When Ca2Ni4InSb3 [#115] is calculated with r2SCAN, the Ni 3d electron count per atom (filled states) is 9.0, the centroid of the occupied Ni 3d PDOS (EF = 0) is -1.80 eV, the In 5s electron count per atom (filled states) is 1.3, the centroid of the occupied In 5s PDOS (EF = 0) is -5.96 eV, the In 5p electron count per atom (filled states) is 2.5 and the Sb 5s electron count per atom (filled states) is 1.6.